First-principles data

Q: What does ωB97M-V//ωB97X-D3(BJ) give for the reactant complex for the gas-phase reaction of Si(OCH3)3(CH2CH2CH3) with Si(OH)(OSiH3)3 to give Si(OCH3)2(CH2CH2CH3)(OSi(OSiH3)3) and CH3OH (singlet; second reactant: a molecular model of a lone silanol; surface modeled: silica) (remark: not checked against measurements)?
A: The enthalpy at 298 K relative to the separated reactants is -54.5 kJ/mol.

Task: estimate the PW6B95-D3(BJ)//ωB97X-D3(BJ) result for the pre-reaction complex of the gas-phase oxidative addition RhCl(PF3)2 + SiH2Cl2 → RhH(SiHCl2)Cl(PF3)2 (spin multiplicity 1) (remark: not checked against measurements).
Answer: enthalpy at 298 K relative to the separated reactants -71.6 kJ/mol

Q: What does PW6B95-D3(BJ)//ωB97X-D3(BJ) give for the product complex of the gas-phase ligand exchange WCl6 + Al(C2H5)3 → W(C2H5)Cl5 + Al(C2H5)2Cl (singlet) (remark: not checked against measurements)?
A: The enthalpy at 298 K relative to the separated reactants is -140.4 kJ/mol.

Q: What does PBE0-D3(BJ)//ωB97X-D3(BJ) give for the reactant complex of the gas-phase silylation CuCl + SiH2Cl2 → Cu(SiHCl2) + HCl (singlet) (remark: not checked against measurements)?
A: The enthalpy at 298 K relative to the separated reactants is -87.7 kJ/mol.

Q: What does PBE0-D3(BJ)//ωB97X-D3(BJ) give for the reactant complex of the gas-phase ligand exchange MoH2Cp2 + BCl3 → MoHCp2Cl + BHCl2 (spin multiplicity 1) (remark: not checked against measurements)?
A: The enthalpy at 298 K relative to the separated reactants is -45.8 kJ/mol.

Task: estimate the ωB97M-V//ωB97X-D3(BJ) result for the reactant-complex minimum on the gas-phase potential energy surface for SiCl3(CH2CH2CH3) + Si(OH)(OSiH3)3 → SiCl2(OH)(CH2CH2CH3) + SiCl(OSiH3)3 (singlet; second reactant: a molecular model of a lone silanol; surface modeled: silica) (remark: not checked against measurements).
Answer: enthalpy at 298 K relative to the separated reactants -25.4 kJ/mol

Q: What does PW6B95-D3(BJ)//ωB97X-D3(BJ) give for the reactant complex of the gas-phase ligand exchange ZrCl4 + Zn(C2H5)2 → Zr(C2H5)Cl3 + Zn(C2H5)Cl (singlet) (remark: not checked against measurements)?
A: The enthalpy at 298 K relative to the separated reactants is -32.1 kJ/mol.

Task: estimate the r2SCAN-D4//ωB97X-D3(BJ) result for the reactant complex of the gas-phase ligand exchange TiCpCl3 + AlH3 → TiHCpCl2 + AlH2Cl (spin multiplicity 1) (remark: not checked against measurements).
Answer: enthalpy at 298 K relative to the separated reactants -49.7 kJ/mol